Simulation summary

When Sn5La3 (Cmcm) (structure optimized with r2SCAN, axes chosen so that c > a > b) is calculated with DFT-HSE06, the (ρ₀λ)_a, constant mean free path is 31.2 ×10⁻¹⁶ Ω m², the b-axis ρ₀λ figure of merit in the constant-mean-free-path approximation is 31.8 ×10⁻¹⁶ Ω m², the c-axis ρ₀λ figure of merit in the constant-mean-free-path approximation is 22.5 ×10⁻¹⁶ Ω m² and the ratio λ/⟨σ⟩ of mean free path to direction-averaged conductivity (constant λ) is 27.8 ×10⁻¹⁶ Ω m².

When a N-vacancy complex in alpha-germanium (μ_tot(q = -1) = 0 μB, μ_tot(q = -2) = 1 μB) is calculated with HSE06 + one-dimensional multiphonon theory (remark: the spin is unsure; depends on the cell's size; other routes probably dominate; such values missed their lab check badly, and real capture can be far faster), the direct multiphonon-emission cross section for conduction-band electron capture at 300 K, q = -1 is 1.6e-17 cm², the direct multiphonon-emission cross section for conduction-band electron capture at 150 K, q = -1 is 3.4e-19 cm², the direct multiphonon-emission cross section for conduction-band electron capture at 450 K, q = -1 is 6.8e-17 cm², the C_n (300 K, direct multiphonon capture, defect charge q = -1 before capture) is 4e-10 cm³/s and the thermal activation energy of σ_n near 300 K, electron capture at q = -1 is 0.11 eV.

We ran ωB97M-V/SMD//B3LYP-D4 with no outer waters on the aqueous conversion of [MoO3(C2H3O2)(C2H4O2)]⁻ (distorted octahedral, singlet, ligand bound by 3 carboxyl O, protonated at carboxyl O) to [MoO2(C2H3O2)2(OH)(H2O)]⁻ (octahedral, singlet, ligand bound by 2 carboxyl O) (balanced by liquid water; ligand, in any protonation state: acetate) (remark: not checked against measurements) and found that its standard ΔG at 25 °C is 12.9 kJ/mol.

We ran DFT-HSE06 on the polar Pca2₁ phase of Hf0.5Zr0.5O2 with 9.38 cat.% Sr and compensating vacancies on 4.69% of O sites (zero external stress, one Zr15Hf14Sr3O61 SQS supercell, one domain, index 1 for the long axis and 3 for the polar axis, pointing along P relative to fluorite) (remark: not checked against measurements) and found that its piezoelectric tensor component e33 is -1.10 C/m2, its piezoelectric tensor component e31 is -0.99 C/m2, its piezoelectric tensor component e32 is -1.16 C/m2, its piezoelectric tensor component e15 is 0.05 C/m2 and its piezoelectric tensor component e24 is 0.53 C/m2.

When LuPd2Si2 (I4/mmm) (r2SCAN structure) is calculated with DFT-r2SCAN, the (ρ₀λ)_a, constant mean free path is 14.5 ×10⁻¹⁶ Ω m², the c-axis ρ₀λ figure of merit in the constant-mean-free-path approximation is 7.46 ×10⁻¹⁶ Ω m² and the ratio λ/⟨σ⟩ of mean free path to direction-averaged conductivity (constant λ) is 11.0 ×10⁻¹⁶ Ω m².

When LuCoC2 (Amm2) (r2SCAN structure, axes a < b < c) is calculated with PBEsol + Boltzmann transport with a constant mean free path (remark: the same calculation in r2SCAN missed its lab check; so anisotropic that a polycrystal's value can lie far from the mean), the apparent Hall density at T = 295 K based on the magnitude of the average R_H is 5.82 ×10²² cm⁻³ and the Hall mobility μ_H at 295 K per nanometer of mean free path is 0.562 cm² V⁻¹ s⁻¹.

We ran detailed balance with unit sticking on optB88-vdW//rev-vdW-DF2 on CH3NH2 adsorbed on the Ru(0001) surface (remark: the same calculation in rev-vdW-DF2 missed its lab check on binding energies) and found that its lg(k_des/s⁻¹) at T = 200 °C is 2.8, its lg(k_des/s⁻¹) at T = 300 °C is 5.2 and its lg(k_des/s⁻¹) at T = 400 °C is 6.8.

We ran B2GP-PLYP-D3(BJ)//ωB97X-D3(BJ) on the gas-phase dissociative electron attachment e⁻ + Si(iBu)F2 → Si(iBu)F + F⁻ (remark: not checked against measurements) and found that its E_th (thermochemical, 0 K) is 1.85 eV.

We ran a collision-limit estimate on ωB97M(2)//PBE0-D3(BJ) on the gas-phase reaction [V(OEt)4]2 → 2 V(OEt)4 (remark: not checked against measurements; a ground state's spin is unsure) and found that its log10 of an upper bound on the high-pressure rate constant in s⁻¹ at 200 °C is 8.2, its log10 of an upper bound on the high-pressure rate constant in s⁻¹ at 300 °C is 10.6 and its log10 of an upper bound on the high-pressure rate constant in s⁻¹ at 400 °C is 12.2.

We ran rev-vdW-DF2 on dissociation of adsorbed AlH2I into adsorbed AlHI and an adsorbed H atom on Al-terminated γ-TiAl(110) and found that its breaking Al-H bond distance at the TS is 2.24 Å, its imaginary frequency of the transition state (magnitude, rigid slab) is 50 1/cm, its net charge on the adsorbate at the saddle point (Bader partitioning) is -1.54 e and its ZPE difference between transition state and initial state is -0.05 eV.

When indium(III) phosphide (F-43m) ((111)[11-2] shear at a constant hydrostatic pressure of 8 GPa, other stress components relaxed, stress and strain relative to the hydrostatic state) is calculated with DFT-r2SCAN, the ε_⊥ (normal to the slip plane) at shear strain γ = 21% is -0.6 %, the ε_⊥ (normal to the slip plane) at shear strain γ = 24.5% is -0.9 %, the ε_⊥ (normal to the slip plane) at shear strain γ = 28% is -1.3 %, the ε_⊥ (normal to the slip plane) at shear strain γ = 31.5% is -1.8 % and the ε_⊥ (normal to the slip plane) at shear strain γ = 35% is -2.2 %.

When yttrium-doped wurtzite AlN (8.33% of cation sites) ((0001) film, biaxial strain ε = 0%, one Al44Y4N48 quasirandom cell, no domain walls) is calculated with DFT (LDA) (remark: the same calculation in r2SCAN+rVV10 missed its lab check), the effective piezoelectric coefficient d33,f of a clamped film along the film normal is 5.94 pm/V.

We ran r2SCAN ΔSCF on a missing Ga atom next to substitutional Si on the As site in zinc-blende gallium(III) arsenide (F-43m) (charge -2, atom: As with 3 Ga at 2.42 to 2.45 Å, 2.2 Å from the defect) (remark: such values missed their lab check; one k-point can split like atoms by about 0.3 eV) and found that its As 3d binding energy shift with respect to the pristine bulk is -1.09 eV, its initial-state As 3d binding-energy shift with respect to the pristine crystal is -1.03 eV and its final-state term of the As 3d CLS (referenced to the defect-free bulk) is -0.06 eV.

We ran transition-state theory on optB88-vdW//r2SCAN+rVV10 on dichlorobis(cyclopentadienyl)hafnium adsorbed on TiN(100) (clean surface) (slab cell with a surface area of 1.16 nm²) (remark: not checked against measurements) and found that its Arrhenius E_des for intact molecular desorption at 250 °C is 1.17 eV, its log10[k_des,mol (s⁻¹)] at 150 °C is 3.4, its log10[k_des,mol (s⁻¹)] at 250 °C is 6.1, its log10[k_des,mol (s⁻¹)] at 350 °C is 7.9 and its log10[k_des,mol (s⁻¹)] at 450 °C is 9.2.

We ran transition-state theory on r2SCAN+rVV10 on one H2O molecule in glassy TiO2 (single-cell bottleneck, center-to-nearest-atom distance 1.88 Å in the pristine glass, closest approach 1.32 Å between H and O) (remark: not checked against measurements; a learned potential made the glass; for the intact gas, which may also react with the glass; the gas reacts beyond the saddle; a lower path may be missing; uncertain by an order of magnitude or more; a real film may be far more permeable) and found that its log10 permeability coefficient (mol m⁻¹ s⁻¹ Pa⁻¹) for that cell at 200 °C, dilute gas is -30.6 and its log10 permeability coefficient (mol m⁻¹ s⁻¹ Pa⁻¹) for that cell at 400 °C, dilute gas is -26.4.

When an O vacancy (charge +1; the missing O was bonded to 2 Ga and 1 Zn; nearest metals Ga at 1.1 Å, Zn at 2.1 Å, Ga at 2.8 Å, Ga at 3.0 Å and Ga at 3.2 Å) in non-crystalline InGaZnO4 is calculated with DFT-r2SCAN (remark: not checked against measurements; a learned potential made the glass; this form is never the stable one in HSE06), the square root of the second central moment of the full EPR spectrum due to In, Ga and H hyperfine interactions is 178.5 mT, the standard deviation of the full EPR spectrum due to In, Ga and H hyperfine splittings excluding the largest-contributing nucleus is 3.4 mT and the participation ratio P of the spin distribution (~170-atom cell, whole cell = 1) is 0.022.

We ran PBEsol ΔSCF on r2SCAN geometries on interstitial H next to substitutional C on the O site in monoclinic zirconium oxide (charge +1, on the O site with 3 Zr at 2.05 to 2.16 Å, atom: Zr with 6 O at 2.08 to 2.23 Å and 1 C at 2.20 Å, 2.2 Å from the defect) (remark: such values missed their lab check, which had only other elements) and found that its Zr 3d binding energy shift with respect to the pristine bulk is -0.56 eV.

We ran ωB97M-V//ωB97X-D3(BJ) on the gas-phase dissociative ionization e⁻ + GaH3(thf) → GaH3 + THF⁺ + 2 e⁻ (thf: tetrahydrofuran) (remark: not checked against measurements) and found that its E_th (thermochemical, 0 K) is 9.93 eV.

We ran DFT-r2SCAN on F on O's site next to Zn on Al's site in alpha-Al2O3 (R-3c) (charge 0) (remark: such values missed their lab check) and found that its initial-state O 1s core-level shift (CLS, binding-energy scale) from the perfect lattice for one atom in the shell 2.1 Å from the defect center, ranked 3rd of the shell's 3 site classes by decreasing value is -0.27 eV, its oxygen 1s initial-state chemical shift in binding energy, referenced to the perfect lattice, for the atom with the 2nd highest value among 3 distinct kinds lying 2.1 Å from the centre of the defect is -0.17 eV, its initial-state ΔE_B(O 1s), defective minus perfect crystal, for a single atom 2.1 Å from the defect centre (highest signed value of 3 site types there) is -0.05 eV, its initial-state chemical shift of the oxygen 1s binding energy for one atom 2.2 Å from the centre of the defect, referenced to the perfect lattice is -0.31 eV, its initial-state chemical shift of the oxygen 1s binding energy for one atom 2.7 Å from the centre of the defect, referenced to the perfect lattice is 0.12 eV and its initial-state chemical shift of the oxygen 1s binding energy for one atom 3.0 Å from the centre of the defect, referenced to the perfect lattice is -0.25 eV.

When SiH2Cl2 adsorbed on the W(110) surface is calculated with rev-vdW-DF2 (remark: this method missed its lab check on binding energies; some starts fell apart, so it may be short-lived), the harmonic free energy of adsorption at 10 Pa and 200 °C is -1.48 eV, the harmonic free energy of adsorption at 10 Pa and 300 °C is -1.22 eV and the harmonic free energy of adsorption at 10 Pa and 400 °C is -0.97 eV.

We ran scalar-relativistic CCSD(T) on a pair of neutral C and Br atoms in vacuum (state: lowest found, energy reference: free atoms) (remark: not checked against measurements) and found that its E_int at R = 0.9 Å is 63.60 eV, its E_int at R = 1 Å is 37.35 eV, its E_int at R = 1.1 Å is 20.76 eV, its E_int at R = 1.2 Å is 10.50 eV, its E_int at R = 1.3 Å is 4.259 eV and its E_int at R = 1.4 Å is 0.558 eV.

We ran B2GP-PLYP-D3(BJ)//ωB97X-D3(BJ) on the gas-phase dissociative electron attachment e⁻ + TeF4 → TeF3 + F⁻ (remark: not checked against measurements) and found that its E_th (thermochemical, 0 K) is 0.95 eV.

When the second transition structure in the reaction where H2SO4 cleaves the Si–N bond of Si(NHSiH3)3–NH2 (a molecular model of silicon nitride) in water (3 further explicit waters, etchant at 1 mol/L, its parts already together, associative path; at this point: 2 H transfers) is calculated with B3LYP-D4/C-PCM, the Si–N_LG distance (LG: leaving group) is 2.016 Å and the unsigned wavenumber of the imaginary mode is 256 1/cm.

We ran DFT-r2SCAN on an In atom (neighbours O at 2.11, 2.15, 2.16, 2.16 and 2.26 Å; nearest metal Zn at 3.06 Å; 4.22 Å from the defect) at interstitial H (charge 0; as H on metal; nearest metals Zn at 1.8 Å, Zn at 1.8 Å, Zn at 2.4 Å, Zn at 3.0 Å and Zn at 3.1 Å) in amorphous In-Zn-O with In:Zn = 1:3 (remark: a learned potential made the glass; the structure isn't a minimum in HSE06; this form is never the stable one in HSE06) and found that its s contribution to the local spin moment in the PAW sphere is -0.002 electrons, its atomic p spin population (PAW sphere) is 0.000 electrons and its net spin of d character in the atom's projector augmented-wave sphere is 0.001 electrons.